Computed values

Q: What does PBEsol on r²SCAN geometries give for an additional palladium atom in the amorphous Ti42Si8N50 matrix (relaxation started from the biggest holes in the network, averaged over sites) (remark: the same calculation in r2SCAN missed its lab check; a learned potential made the glass; an estimate, as the glass settled further at some sites; the glass settled further at some sites; single hops understate the barrier to diffusion)?
A: The dissolution energy at the saddle point of the lowest-barrier hop, relative to bulk Pd is 1.10 eV.

Task: estimate the rev-vdW-DF2 result for the CH2CH* → CH2C* + H* step on a η2-CuAl(001) slab with Al/Cu termination, Miller indices referred to axes b < c < a (remark: not checked against measurements).
Answer: ΔE of reaction with adsorbates at infinite separation 0.62 eV

Q: What does ωB97M-V/SMD//B3LYP-D4 with no outer waters give for the aqueous equilibrium [As(C2H4NO2)(OH)5]⁻ + C2H5NO2 ⇌ [AsO(C2H4NO2)2(OH)2]⁻ + 2 H2O (ligand, in any protonation state: glycinate) (remark: not checked against measurements, and ωB97M-V/SMD's mean absolute error on binding constants is 9.3 log units)?
A: The logarithm of the equilibrium constant (log_10 K) at 25 °C is -2.5 and the ΔG°_rxn(25 °C) is 14.3 kJ mol⁻¹.

Task: estimate the harmonic transition-state theory on RPBE//rev-vdW-DF2 result for the elementary step CH3OH* → CH3O* + H* on O-covered Ir(111) with 9.7 preadsorbed O atoms per nm² (cell cross-section 1.03 nm^2) (remark: the layer rearranges into a higher form than its reference, and a lower one may exist; the barrier may be too high, as the path starts above the reactants' lowest state; the search may have missed a lower arrangement of the layer).
Answer: log₁₀(k_−1/s⁻¹), reverse step, per site with θ = 1 for each reacting adsorbate, T = 300 °C 9.7

Q: What does transition-state theory on HSE06-D3(BJ)//r²SCAN+rVV10 give for the etch step (*O)3SiF + HF(g) → (*O)2SiF2 + *OH (HF breaking the Si-O back bond; biaxially strained by +4%) on single-silanol-terminated (101) surface of α-cristobalite SiO2 with a hydroxyl density of 4.9 nm⁻² (supercell cross-section 1.76 nm²) (remark: r2SCAN+rVV10 missed its lab check on barriers; a higher saddle may lie on the way)?
A: The log10 of the reaction rate per free site in s⁻¹ from the gas phase at 1 Torr and 250 °C is -6.4, the log10 of the reaction rate per free site in s⁻¹ from the gas phase at 1 Torr and 600 °C is -2.8, the log10 of the rate constant in s⁻¹ for reaction from the adsorbed state at 25 °C is -14.5, the log10 of the rate constant in s⁻¹ for reaction from the adsorbed state at 250 °C is -2.9 and the log10 of the rate constant in s⁻¹ for reaction from the adsorbed state at 600 °C is 3.3.

Q: What does LAK on r²SCAN geometries give for an O atom (bonded to 2 In, 1 Ga and 1 Zn at 1.94 to 2.13 Å) in amorphous In-Ga-Zn oxide (In:Ga:Zn = 3:2:1) (defect-free, quenched sample 7) (remark: such values missed their lab check; a learned potential made the glass)?
A: The electric quadrupole coupling constant C_Q of the O-17 nucleus is 2.62 MHz.

Task: estimate the ωB97X-D3(BJ) result for gas-phase silyl group transfer between GeCl4 and Si2Cl6 producing GeCl3SiCl3 and SiCl4.
Answer: activation entropy ΔS‡ at 298 K and 1 bar for the singlet pathway from isolated reactants -177.4 J/(mol K) and vibrational zero-point component of Δ‡H on the singlet PES referenced to the separated reactants 1.0 kJ mol⁻¹

Q: What does optB88-vdW//rev-vdW-DF2 give for the reaction Ru(acac)2(CO)2* → Ru(acac)(CO)2* + acac* on Ru(10-15) precovered with 4.1 CH3 per nm² (1.69 nm² cell, acac: acetylacetonate) (remark: the same calculation in rev-vdW-DF2 missed its lab check on clean surfaces' barriers; any barrier to entering the layer is left out; DFT didn't follow the whole path)?
A: The apparent activation barrier, referenced to the gas-phase reactant is -1.96 eV.

Q: What does LC-ωPBE-D3(BJ)/SMD//B3LYP-D4 give for aqueous In-O scission with HF2⁻ as the etching species (InCl2(H2O)-OIn(OH)2(H2O) cluster for In2O3) (3 extra explicit H2O, [etchant] = 1 M, incoming ligand coordinates to the metal first) (remark: this method missed its lab check; includes the metal's uptake of water; the metal may hold too few waters; forms with a further bridge, which can be much lower, were left out)?
A: The relative Gibbs energy of the pre-reactive complex (25 °C, separated reactants as zero) is -43.2 kJ mol⁻¹, the G(TS1) − G(separated reactants) for In–F formation at 25 °C is -29.1 kJ mol⁻¹, the ΔG of the first intermediate (bond unbroken, new non-aqua ligand on the metal) vs. separated reactants at 25 °C is -60.6 kJ mol⁻¹, the G_rel(TS2) at 25 °C (In–F bond making, isolated reactants = 0) is -32.0 kJ mol⁻¹, the Gibbs free energy of the second intermediate (bond intact, new non-water ligand on the metal) relative to the separated reactants at 25 °C is -70.0 kJ mol⁻¹ and the Gibbs free energy change at 25 °C from the separated reactants to the third transition state (2 H transfers) is -29.9 kJ mol⁻¹.

Q: What does HISS give for substitutional N on an O site near the amorphous Al2O3/amorphous InGaZnO4 interface (layer: amorphous InGaZnO4, distance from interface 2: 6.6 Å, bonded atoms: 2 Ga + 1 In + 1 Zn) (remark: one site in one model; a metastable level in HSE06; includes a wider rearrangement of the stack; not converged with the cell's size; its depth differs with its charge; the same calculation in HSE06 missed its lab check)?
A: The +1/0 trap level above the valence band edge of amorphous InGaZnO4 is 2.46 eV.

Q: What does r²SCAN+rVV10 give for the reaction Zr* + 4 F* + 3 Hacnac(g) → Zr vacancy + ZrF(acnac)3(g) + 3 HF(g) (acnac = 4-iminopent-2-en-2-olate) at a top Zr atom (originally bonded to 6 F) on (100) face of β-ZrF4 (1.54 nm^2 surface supercell) (remark: this method missed its lab check on which materials etch)?
A: The overall ΔE per removed atom is 3.88 eV.

Q: What does BEEF-vdW on rescaled rev-vdW-DF2 geometries give for substitutional Nb on one Al site 4.7 Å below the Al-terminated θ-CuAl2(001) surface (remark: the same calculation in rev-vdW-DF2 missed its lab check on pure metals)?
A: The ΔE_sub (Nb from Nb(s), Al to Al(s)) is 0.17 eV.

Task: estimate the binary-encounter-Bethe (BEB) theory on G0W0 levels//ωB97X-D3(BJ) result for gaseous GaH2Me (name: dihydrido(methyl)gallium) (remark: this method missed its lab check).
Answer: maximum total ionisation cross section by electron impact 7.34 Å²

Task: estimate the PBE0-D3(BJ)/SMD//B3LYP-D4 result for the reaction of H3PO4 with Al(OH)2(H2O)–AsH2 (model compound for AlAs) that cleaves the Al–As linkage in aqueous solution (3 extra explicit H2O, [etchant] = 1 M, incoming ligand coordinates to the metal first) (remark: this method missed its lab check; includes the metal's uptake of water; the metal may hold too few waters).
Answer: third-intermediate free energy relative to infinitely separated reactants (non-water ligand added to the metal, bond still intact, T = 25 °C) -67.2 kJ mol⁻¹ and Gibbs energy ΔG of the post-reactive complex relative to the reactants at infinite separation (25 °C) -98.6 kJ mol⁻¹

Q: What does optB88-vdW on rev-vdW-DF2 geometries give for an ordered monolayer of the alkyne C10H18 (R-C≡CH → RCC* + ½ H2, R = octyl) on pristine (111) facet of Pt (areal density 3.75 nm⁻², 1-molecule supercell) (remark: this kind of calculation missed its lab check; such changes were mostly too negative; noisy by about 0.05 eV)?
A: The coating-induced work function change is -2.32 eV.

Task: estimate the LAK on r²SCAN geometries result for an O atom (bonded to 4 In at 2.20 to 2.38 Å) in amorphous In2O3 (quenched structure 6, no defects) (remark: such values missed their lab check; a learned potential made the glass).
Answer: electric quadrupole coupling constant C_Q of the O-17 nucleus -1.85 MHz